DFT results

When gaseous In(OAc) (name: (acetato)indium) is calculated with binary-encounter-Bethe (BEB) theory on Hartree-Fock orbitals with an ωB97M-V threshold (remark: not checked against measurements), the electron collisional ionisation rate coefficient in a Maxwellian plasma with kT_e = 2 eV is 3.1e-16 m³/s, the electron collisional ionisation rate coefficient in a Maxwellian plasma with kT_e = 3 eV is 2.2e-15 m³/s, the electron collisional ionisation rate coefficient in a Maxwellian plasma with kT_e = 5 eV is 1.3e-14 m³/s and the electron collisional ionisation rate coefficient in a Maxwellian plasma with kT_e = 10 eV is 6.8e-14 m³/s.

When gaseous GeH2(PMe3) (name: dihydrido(trimethylphosphine)germanium) is calculated with binary-encounter-Bethe (BEB) theory on Hartree-Fock orbitals with an ωB97M-V threshold (remark: not checked against measurements), the electron collisional ionisation rate coefficient in a Maxwellian plasma with kT_e = 2 eV is 1.3e-15 m³/s, the electron collisional ionisation rate coefficient in a Maxwellian plasma with kT_e = 3 eV is 6.9e-15 m³/s, the electron collisional ionisation rate coefficient in a Maxwellian plasma with kT_e = 5 eV is 3.3e-14 m³/s and the electron collisional ionisation rate coefficient in a Maxwellian plasma with kT_e = 10 eV is 1.4e-13 m³/s.

We ran binary-encounter-Bethe (BEB) theory on Hartree-Fock orbitals with an ωB97M-V threshold on gaseous MoCl2(CO) (name: carbonyldichloromolybdenum) (remark: not checked against measurements; Hartree-Fock's electronic state may differ from DFT's; a ground state's spin is unsure) and found that its electron collisional ionisation rate coefficient in a Maxwellian plasma with kT_e = 2 eV is 3.2e-16 m³/s, its electron collisional ionisation rate coefficient in a Maxwellian plasma with kT_e = 3 eV is 2.7e-15 m³/s, its electron collisional ionisation rate coefficient in a Maxwellian plasma with kT_e = 5 eV is 1.8e-14 m³/s and its electron collisional ionisation rate coefficient in a Maxwellian plasma with kT_e = 10 eV is 9.2e-14 m³/s.

We ran binary-encounter-Bethe (BEB) theory on Hartree-Fock orbitals with an ωB97M-V threshold on gaseous Si(CF3)3 (name: tris(trifluoromethyl)silicon) (remark: not checked against measurements) and found that its electron collisional ionisation rate coefficient in a Maxwellian plasma with kT_e = 2 eV is 6.8e-17 m³/s, its electron collisional ionisation rate coefficient in a Maxwellian plasma with kT_e = 3 eV is 6.7e-16 m³/s, its electron collisional ionisation rate coefficient in a Maxwellian plasma with kT_e = 5 eV is 6.3e-15 m³/s and its electron collisional ionisation rate coefficient in a Maxwellian plasma with kT_e = 10 eV is 5.1e-14 m³/s.

When gaseous In(vinyl) (name: vinylindium) is calculated with binary-encounter-Bethe (BEB) theory on Hartree-Fock orbitals with an ωB97M-V threshold (remark: not checked against measurements), the electron collisional ionisation rate coefficient in a Maxwellian plasma with kT_e = 2 eV is 8.4e-16 m³/s, the electron collisional ionisation rate coefficient in a Maxwellian plasma with kT_e = 3 eV is 4.6e-15 m³/s, the electron collisional ionisation rate coefficient in a Maxwellian plasma with kT_e = 5 eV is 2.1e-14 m³/s and the electron collisional ionisation rate coefficient in a Maxwellian plasma with kT_e = 10 eV is 8.4e-14 m³/s.

When gaseous Hf(NMe2)2(OMe) (name: bis(dimethylamido)(methoxo)hafnium) is calculated with binary-encounter-Bethe (BEB) theory on Hartree-Fock orbitals with an ωB97M-V threshold (remark: not checked against measurements; Hartree-Fock's electronic state may differ from DFT's), the electron collisional ionisation rate coefficient in a Maxwellian plasma with kT_e = 2 eV is 2e-15 m³/s, the electron collisional ionisation rate coefficient in a Maxwellian plasma with kT_e = 3 eV is 9e-15 m³/s, the electron collisional ionisation rate coefficient in a Maxwellian plasma with kT_e = 5 eV is 4.1e-14 m³/s and the electron collisional ionisation rate coefficient in a Maxwellian plasma with kT_e = 10 eV is 1.8e-13 m³/s.

When gaseous IrH(CO) (name: carbonylhydridoiridium) is calculated with binary-encounter-Bethe (BEB) theory on Hartree-Fock orbitals with an ωB97M-V threshold (remark: not checked against measurements; Hartree-Fock's electronic state may differ from DFT's), the electron collisional ionisation rate coefficient in a Maxwellian plasma with kT_e = 2 eV is 5e-16 m³/s, the electron collisional ionisation rate coefficient in a Maxwellian plasma with kT_e = 3 eV is 3.2e-15 m³/s, the electron collisional ionisation rate coefficient in a Maxwellian plasma with kT_e = 5 eV is 1.7e-14 m³/s and the electron collisional ionisation rate coefficient in a Maxwellian plasma with kT_e = 10 eV is 7.6e-14 m³/s.

We ran binary-encounter-Bethe (BEB) theory on Hartree-Fock orbitals with an ωB97M-V threshold on gaseous VO2 (name: vanadium dioxide) (remark: not checked against measurements; its ionization threshold is unsure; Hartree-Fock's electronic state may differ from DFT's) and found that its electron collisional ionisation rate coefficient in a Maxwellian plasma with kT_e = 2 eV is 9.3e-17 m³/s, its electron collisional ionisation rate coefficient in a Maxwellian plasma with kT_e = 3 eV is 8.3e-16 m³/s, its electron collisional ionisation rate coefficient in a Maxwellian plasma with kT_e = 5 eV is 6e-15 m³/s and its electron collisional ionisation rate coefficient in a Maxwellian plasma with kT_e = 10 eV is 3.4e-14 m³/s.

We ran binary-encounter-Bethe (BEB) theory on Hartree-Fock orbitals with an ωB97M-V threshold on gaseous TiH3(SH) (name: trihydrido(sulfanyl)titanium) (remark: not checked against measurements; Hartree-Fock's electronic state may differ from DFT's) and found that its electron collisional ionisation rate coefficient in a Maxwellian plasma with kT_e = 2 eV is 2.1e-16 m³/s, its electron collisional ionisation rate coefficient in a Maxwellian plasma with kT_e = 3 eV is 1.9e-15 m³/s, its electron collisional ionisation rate coefficient in a Maxwellian plasma with kT_e = 5 eV is 1.3e-14 m³/s and its electron collisional ionisation rate coefficient in a Maxwellian plasma with kT_e = 10 eV is 6.6e-14 m³/s.

We ran binary-encounter-Bethe (BEB) theory on Hartree-Fock orbitals with an ωB97M-V threshold on gaseous Si(OMe)3(OAc) (name: (acetato)trimethoxysilane) (remark: not checked against measurements) and found that its electron collisional ionisation rate coefficient in a Maxwellian plasma with kT_e = 2 eV is 1.8e-16 m³/s, its electron collisional ionisation rate coefficient in a Maxwellian plasma with kT_e = 3 eV is 2e-15 m³/s, its electron collisional ionisation rate coefficient in a Maxwellian plasma with kT_e = 5 eV is 1.7e-14 m³/s and its electron collisional ionisation rate coefficient in a Maxwellian plasma with kT_e = 10 eV is 1.1e-13 m³/s.

When gaseous BH3(AsH3) (name: (arsine)trihydridoboron) is calculated with binary-encounter-Bethe (BEB) theory on Hartree-Fock orbitals with an ωB97M-V threshold (remark: not checked against measurements), the electron collisional ionisation rate coefficient in a Maxwellian plasma with kT_e = 2 eV is 1.7e-16 m³/s, the electron collisional ionisation rate coefficient in a Maxwellian plasma with kT_e = 3 eV is 1.6e-15 m³/s, the electron collisional ionisation rate coefficient in a Maxwellian plasma with kT_e = 5 eV is 1.1e-14 m³/s and the electron collisional ionisation rate coefficient in a Maxwellian plasma with kT_e = 10 eV is 6e-14 m³/s.

When gaseous SnH2(py) (name: dihydrido(pyridine)tin) is calculated with binary-encounter-Bethe (BEB) theory on Hartree-Fock orbitals with an ωB97M-V threshold (remark: not checked against measurements), the electron collisional ionisation rate coefficient in a Maxwellian plasma with kT_e = 2 eV is 1.5e-15 m³/s, the electron collisional ionisation rate coefficient in a Maxwellian plasma with kT_e = 3 eV is 7.9e-15 m³/s, the electron collisional ionisation rate coefficient in a Maxwellian plasma with kT_e = 5 eV is 3.6e-14 m³/s and the electron collisional ionisation rate coefficient in a Maxwellian plasma with kT_e = 10 eV is 1.5e-13 m³/s.

When gaseous SiCl2(NHtBu) (name: (tert-butylamido)dichlorosilicon) is calculated with binary-encounter-Bethe (BEB) theory on Hartree-Fock orbitals with an ωB97M-V threshold (remark: not checked against measurements), the electron collisional ionisation rate coefficient in a Maxwellian plasma with kT_e = 2 eV is 4.9e-16 m³/s, the electron collisional ionisation rate coefficient in a Maxwellian plasma with kT_e = 3 eV is 3.7e-15 m³/s, the electron collisional ionisation rate coefficient in a Maxwellian plasma with kT_e = 5 eV is 2.5e-14 m³/s and the electron collisional ionisation rate coefficient in a Maxwellian plasma with kT_e = 10 eV is 1.4e-13 m³/s.

When gaseous ZrF2(OH)2 (name: difluorodihydroxozirconium) is calculated with binary-encounter-Bethe (BEB) theory on Hartree-Fock orbitals with an ωB97M-V threshold (remark: not checked against measurements; Hartree-Fock's electronic state may differ from DFT's), the electron collisional ionisation rate coefficient in a Maxwellian plasma with kT_e = 2 eV is 4e-17 m³/s, the electron collisional ionisation rate coefficient in a Maxwellian plasma with kT_e = 3 eV is 5.5e-16 m³/s, the electron collisional ionisation rate coefficient in a Maxwellian plasma with kT_e = 5 eV is 5.5e-15 m³/s and the electron collisional ionisation rate coefficient in a Maxwellian plasma with kT_e = 10 eV is 4e-14 m³/s.

We ran binary-encounter-Bethe (BEB) theory on Hartree-Fock orbitals with an ωB97M-V threshold on gaseous SiF2(OtBu) (name: (tert-butoxo)difluorosilicon) (remark: not checked against measurements) and found that its electron collisional ionisation rate coefficient in a Maxwellian plasma with kT_e = 2 eV is 1.9e-16 m³/s, its electron collisional ionisation rate coefficient in a Maxwellian plasma with kT_e = 3 eV is 1.7e-15 m³/s, its electron collisional ionisation rate coefficient in a Maxwellian plasma with kT_e = 5 eV is 1.3e-14 m³/s and its electron collisional ionisation rate coefficient in a Maxwellian plasma with kT_e = 10 eV is 8.2e-14 m³/s.

When gaseous Mo(EtCp)2 (name: bis(ethylcyclopentadienyl)molybdenum) is calculated with binary-encounter-Bethe (BEB) theory on Hartree-Fock orbitals with an ωB97M-V threshold (remark: not checked against measurements; Hartree-Fock's electronic state may differ from DFT's), the electron collisional ionisation rate coefficient in a Maxwellian plasma with kT_e = 2 eV is 2.4e-15 m³/s, the electron collisional ionisation rate coefficient in a Maxwellian plasma with kT_e = 3 eV is 1.3e-14 m³/s, the electron collisional ionisation rate coefficient in a Maxwellian plasma with kT_e = 5 eV is 6.2e-14 m³/s and the electron collisional ionisation rate coefficient in a Maxwellian plasma with kT_e = 10 eV is 2.8e-13 m³/s.

We ran binary-encounter-Bethe (BEB) theory on Hartree-Fock orbitals with an ωB97M-V threshold on gaseous AlH3(PMe3) (name: trihydrido(trimethylphosphine)aluminium) (remark: not checked against measurements) and found that its electron collisional ionisation rate coefficient in a Maxwellian plasma with kT_e = 2 eV is 6.8e-16 m³/s, its electron collisional ionisation rate coefficient in a Maxwellian plasma with kT_e = 3 eV is 4.8e-15 m³/s, its electron collisional ionisation rate coefficient in a Maxwellian plasma with kT_e = 5 eV is 2.8e-14 m³/s and its electron collisional ionisation rate coefficient in a Maxwellian plasma with kT_e = 10 eV is 1.3e-13 m³/s.

When gaseous HfCpBr2 (name: dibromo(cyclopentadienyl)hafnium) is calculated with binary-encounter-Bethe (BEB) theory on Hartree-Fock orbitals with an ωB97M-V threshold (remark: not checked against measurements; Hartree-Fock's electronic state may differ from DFT's), the electron collisional ionisation rate coefficient in a Maxwellian plasma with kT_e = 2 eV is 1.1e-15 m³/s, the electron collisional ionisation rate coefficient in a Maxwellian plasma with kT_e = 3 eV is 7.1e-15 m³/s, the electron collisional ionisation rate coefficient in a Maxwellian plasma with kT_e = 5 eV is 3.9e-14 m³/s and the electron collisional ionisation rate coefficient in a Maxwellian plasma with kT_e = 10 eV is 1.8e-13 m³/s.

When gaseous TaCl4(NMe2) (name: tetrachloro(dimethylamido)tantalum) is calculated with binary-encounter-Bethe (BEB) theory on Hartree-Fock orbitals with an ωB97M-V threshold (remark: not checked against measurements; Hartree-Fock's electronic state may differ from DFT's), the electron collisional ionisation rate coefficient in a Maxwellian plasma with kT_e = 2 eV is 3.6e-16 m³/s, the electron collisional ionisation rate coefficient in a Maxwellian plasma with kT_e = 3 eV is 3.5e-15 m³/s, the electron collisional ionisation rate coefficient in a Maxwellian plasma with kT_e = 5 eV is 2.6e-14 m³/s and the electron collisional ionisation rate coefficient in a Maxwellian plasma with kT_e = 10 eV is 1.5e-13 m³/s.

When gaseous WCl5(NEtMe) (name: pentachloro(ethylmethylamido)tungsten) is calculated with binary-encounter-Bethe (BEB) theory on Hartree-Fock orbitals with an ωB97M-V threshold (remark: not checked against measurements; Hartree-Fock's electronic state may differ from DFT's), the electron collisional ionisation rate coefficient in a Maxwellian plasma with kT_e = 2 eV is 4.4e-16 m³/s, the electron collisional ionisation rate coefficient in a Maxwellian plasma with kT_e = 3 eV is 4.3e-15 m³/s, the electron collisional ionisation rate coefficient in a Maxwellian plasma with kT_e = 5 eV is 3.2e-14 m³/s and the electron collisional ionisation rate coefficient in a Maxwellian plasma with kT_e = 10 eV is 1.8e-13 m³/s.

We ran binary-encounter-Bethe (BEB) theory on Hartree-Fock orbitals with an ωB97M-V threshold on gaseous Ru(CO)4(PF3) (name: tetracarbonyl(trifluorophosphine)ruthenium) (remark: not checked against measurements; Hartree-Fock's electronic state may differ from DFT's) and found that its electron collisional ionisation rate coefficient in a Maxwellian plasma with kT_e = 2 eV is 3.8e-16 m³/s, its electron collisional ionisation rate coefficient in a Maxwellian plasma with kT_e = 3 eV is 2.6e-15 m³/s, its electron collisional ionisation rate coefficient in a Maxwellian plasma with kT_e = 5 eV is 1.7e-14 m³/s and its electron collisional ionisation rate coefficient in a Maxwellian plasma with kT_e = 10 eV is 9.7e-14 m³/s.

When gaseous HSCH2CH2SH (name: 1,2-ethanedithiol) is calculated with binary-encounter-Bethe (BEB) theory on Hartree-Fock orbitals with an ωB97M-V threshold (remark: not checked against measurements), the electron collisional ionisation rate coefficient in a Maxwellian plasma with kT_e = 2 eV is 4.5e-16 m³/s, the electron collisional ionisation rate coefficient in a Maxwellian plasma with kT_e = 3 eV is 3.3e-15 m³/s, the electron collisional ionisation rate coefficient in a Maxwellian plasma with kT_e = 5 eV is 2e-14 m³/s and the electron collisional ionisation rate coefficient in a Maxwellian plasma with kT_e = 10 eV is 9.7e-14 m³/s.

When gaseous SiF(NH2)3 (name: triaminofluorosilane) is calculated with binary-encounter-Bethe (BEB) theory on Hartree-Fock orbitals with an ωB97M-V threshold (remark: not checked against measurements), the electron collisional ionisation rate coefficient in a Maxwellian plasma with kT_e = 2 eV is 2.1e-16 m³/s, the electron collisional ionisation rate coefficient in a Maxwellian plasma with kT_e = 3 eV is 1.7e-15 m³/s, the electron collisional ionisation rate coefficient in a Maxwellian plasma with kT_e = 5 eV is 1.1e-14 m³/s and the electron collisional ionisation rate coefficient in a Maxwellian plasma with kT_e = 10 eV is 6.4e-14 m³/s.

We ran binary-encounter-Bethe (BEB) theory on Hartree-Fock orbitals with an ωB97M-V threshold on gaseous CH2ClBr (name: bromochloromethane) (remark: not checked against measurements) and found that its electron collisional ionisation rate coefficient in a Maxwellian plasma with kT_e = 2 eV is 2.4e-16 m³/s, its electron collisional ionisation rate coefficient in a Maxwellian plasma with kT_e = 3 eV is 2.1e-15 m³/s, its electron collisional ionisation rate coefficient in a Maxwellian plasma with kT_e = 5 eV is 1.4e-14 m³/s and its electron collisional ionisation rate coefficient in a Maxwellian plasma with kT_e = 10 eV is 7.1e-14 m³/s.

We ran binary-encounter-Bethe (BEB) theory on Hartree-Fock orbitals with an ωB97M-V threshold on gaseous WOF4(AsH3) (name: (arsine)tetrafluorooxotungsten) (remark: not checked against measurements; Hartree-Fock's electronic state may differ from DFT's) and found that its electron collisional ionisation rate coefficient in a Maxwellian plasma with kT_e = 2 eV is 8e-17 m³/s, its electron collisional ionisation rate coefficient in a Maxwellian plasma with kT_e = 3 eV is 9.1e-16 m³/s, its electron collisional ionisation rate coefficient in a Maxwellian plasma with kT_e = 5 eV is 8.3e-15 m³/s and its electron collisional ionisation rate coefficient in a Maxwellian plasma with kT_e = 10 eV is 5.8e-14 m³/s.

We ran binary-encounter-Bethe (BEB) theory on Hartree-Fock orbitals with an ωB97M-V threshold on gaseous PH2(NH2) (name: aminophosphine) (remark: not checked against measurements) and found that its electron collisional ionisation rate coefficient in a Maxwellian plasma with kT_e = 2 eV is 2.3e-16 m³/s, its electron collisional ionisation rate coefficient in a Maxwellian plasma with kT_e = 3 eV is 1.8e-15 m³/s, its electron collisional ionisation rate coefficient in a Maxwellian plasma with kT_e = 5 eV is 1.1e-14 m³/s and its electron collisional ionisation rate coefficient in a Maxwellian plasma with kT_e = 10 eV is 5.1e-14 m³/s.

When gaseous AlBrI2 (name: bromodiiodoaluminium) is calculated with binary-encounter-Bethe (BEB) theory on Hartree-Fock orbitals with an ωB97M-V threshold (remark: not checked against measurements), the electron collisional ionisation rate coefficient in a Maxwellian plasma with kT_e = 2 eV is 6.3e-16 m³/s, the electron collisional ionisation rate coefficient in a Maxwellian plasma with kT_e = 3 eV is 5.1e-15 m³/s, the electron collisional ionisation rate coefficient in a Maxwellian plasma with kT_e = 5 eV is 3.1e-14 m³/s and the electron collisional ionisation rate coefficient in a Maxwellian plasma with kT_e = 10 eV is 1.4e-13 m³/s.

We ran binary-encounter-Bethe (BEB) theory on Hartree-Fock orbitals with an ωB97M-V threshold on gaseous Se(NCO)2 (name: bis(isocyanato)selenium) (remark: not checked against measurements) and found that its electron collisional ionisation rate coefficient in a Maxwellian plasma with kT_e = 2 eV is 2.6e-16 m³/s, its electron collisional ionisation rate coefficient in a Maxwellian plasma with kT_e = 3 eV is 1.9e-15 m³/s, its electron collisional ionisation rate coefficient in a Maxwellian plasma with kT_e = 5 eV is 1.2e-14 m³/s and its electron collisional ionisation rate coefficient in a Maxwellian plasma with kT_e = 10 eV is 6.7e-14 m³/s.

We ran binary-encounter-Bethe (BEB) theory on Hartree-Fock orbitals with an ωB97M-V threshold on gaseous Ir(C2H4)2 (name: bis(ethylene)iridium) (remark: not checked against measurements; Hartree-Fock's electronic state may differ from DFT's) and found that its electron collisional ionisation rate coefficient in a Maxwellian plasma with kT_e = 2 eV is 8.4e-16 m³/s, its electron collisional ionisation rate coefficient in a Maxwellian plasma with kT_e = 3 eV is 5.3e-15 m³/s, its electron collisional ionisation rate coefficient in a Maxwellian plasma with kT_e = 5 eV is 2.9e-14 m³/s and its electron collisional ionisation rate coefficient in a Maxwellian plasma with kT_e = 10 eV is 1.3e-13 m³/s.

When gaseous BOF2 (name: difluorooxoboron) is calculated with binary-encounter-Bethe (BEB) theory on Hartree-Fock orbitals with an ωB97M-V threshold (remark: not checked against measurements), the electron collisional ionisation rate coefficient in a Maxwellian plasma with kT_e = 2 eV is 5.5e-18 m³/s, the electron collisional ionisation rate coefficient in a Maxwellian plasma with kT_e = 3 eV is 1.1e-16 m³/s, the electron collisional ionisation rate coefficient in a Maxwellian plasma with kT_e = 5 eV is 1.5e-15 m³/s and the electron collisional ionisation rate coefficient in a Maxwellian plasma with kT_e = 10 eV is 1.5e-14 m³/s.

When gaseous BClBr2 (name: dibromochloroborane) is calculated with binary-encounter-Bethe (BEB) theory on Hartree-Fock orbitals with an ωB97M-V threshold (remark: not checked against measurements), the electron collisional ionisation rate coefficient in a Maxwellian plasma with kT_e = 2 eV is 2.4e-16 m³/s, the electron collisional ionisation rate coefficient in a Maxwellian plasma with kT_e = 3 eV is 2.3e-15 m³/s, the electron collisional ionisation rate coefficient in a Maxwellian plasma with kT_e = 5 eV is 1.6e-14 m³/s and the electron collisional ionisation rate coefficient in a Maxwellian plasma with kT_e = 10 eV is 8.7e-14 m³/s.

We ran binary-encounter-Bethe (BEB) theory on Hartree-Fock orbitals with an ωB97M-V threshold on gaseous Si(OSiH3) (name: (siloxo)silicon) (remark: not checked against measurements) and found that its electron collisional ionisation rate coefficient in a Maxwellian plasma with kT_e = 2 eV is 1.1e-15 m³/s, its electron collisional ionisation rate coefficient in a Maxwellian plasma with kT_e = 3 eV is 4.7e-15 m³/s, its electron collisional ionisation rate coefficient in a Maxwellian plasma with kT_e = 5 eV is 2e-14 m³/s and its electron collisional ionisation rate coefficient in a Maxwellian plasma with kT_e = 10 eV is 7.9e-14 m³/s.